DFT results

C8 Cr1 Si4 Zr3 (space group P1) by TM (remark: doubtful: it includes the strain energy of another functional's geometry) → E_form 0.00 eV/atom
TaWZr2C4 (tantalum tungsten zirconium carbide) (space group R-3m) by N12 → E_form -0.64 eV/atom
K2NaSbO4 (space group I-4) by RPA@r2SCAN (remark: doubtful: it includes the strain energy of another functional's geometry) → E_form -1.78 eV/atom
C1 Hf1 N1 Ti1 (space group R3m) by RPA@r2SCAN → E_form -1.40 eV/atom